formula	space group	case	theory	remark	result
orthorhombic Hf$_{3}$Si$_{3}$P$_{8}$	Imm2	neutral P interstitial, periodic cell with 28 atoms	DFT (PBE)	-	density of states within about 0.4 eV of the Fermi level 0.358 states/eV per atom
trigonal TaNbWP$_{3}$	P3m1	Ta-site vanadium, substitution level 1/4	optB86b-vdW	-	density of states within about 0.4 eV of the Fermi level 0.364 states/eV per atom
trigonal Ge$_{7}$C	P3m1	Ge-site Si (site 5 of 7), substitution level 1/28	rev-vdW-DF2	-	density of states within about 0.4 eV of the Fermi level 0.133 states/eV per atom
orthorhombic Au$_{3}$Cu	Cmmm	Cu-site Pt, 25% Pt-doped	DFT (PBE)	-	density of states within about 0.4 eV of the Fermi level 0.304 states/eV per atom
WHfS2Te2	P-6m2	Cl substituting for Te, 1 in 8	DFT (PBE)	-	density of states within about 0.4 eV of the Fermi level 0.383 states/eV per atom
rhombohedral CrTiCN	R3m	Ti-site W, doped with 25% tungsten and biaxially strained by +2% in the (0001) plane	PW91	not the ground state; doubtful	density of states within about 0.4 eV of the Fermi level 0.508 states/eV per atom; spin polarisation near the Fermi level 27.42 %
hexagonal Ni$_{2}$Al$_{5}$	P6$_{3}$/mmc	neutral interstitial N, periodic cell with 28 atoms	DFT (PBEsol)	-	density of states within about 0.4 eV of the Fermi level 0.342 states/eV per atom
hexagonal MoAl$_{5}$	P6$_{3}$22	neutral Al monovacancy (site 3 of 3), periodic cell with 36 atoms	PW91	-	density of states within about 0.4 eV of the Fermi level 0.292 states/eV per atom
Hf4CN	Cmmm	V substituting for Hf (next to 1 C and 2 N), 12.5% V	rSCAN	-	density of states within about 0.4 eV of the Fermi level 0.428 states/eV per atom
monoclinic Nb$_{2}$W$_{2}$CN$_{3}$	Pm	neutral N monovacancy (site 1 of 3), periodic cell with 24 atoms	DFT (r2SCAN)	-	density of states within about 0.4 eV of the Fermi level 0.287 states/eV per atom
monoclinic Hf$_{2}$TiC$_{3}$	P2/m	Ti-site vanadium, substitution level 1/4	DFT (PBE)	-	density of states within about 0.4 eV of the Fermi level 0.198 states/eV per atom
germanium (Ge)	-	neutral interstitial H, periodic cell with 54 atoms	PW91	doubtful	density of states within about 0.4 eV of the Fermi level 0.068 states/eV per atom
SnPtSe4	P-3m1	neutral Sn interstitial, 24-atom cell	PBE+D3(BJ)	-	density of states within about 0.4 eV of the Fermi level 0.343 states/eV per atom
A15 Zr$_{3}$Au	Pm$\bar{3}$n	-	RPBE	-	density of states within about 0.4 eV of the Fermi level 0.972 states/eV per atom
trigonal PtSeTe	P3m1	neutral Te-on-Se antisite, periodic cell with 27 atoms	DFT (PBE)	-	density of states within about 0.4 eV of the Fermi level 0.329 states/eV per atom
monoclinic ordered Hf$_{0.25}$Zr$_{0.25}$Ti$_{0.5}$GeSi	C2	-	revPBE	-	density of states within about 0.4 eV of the Fermi level 0.341 states/eV per atom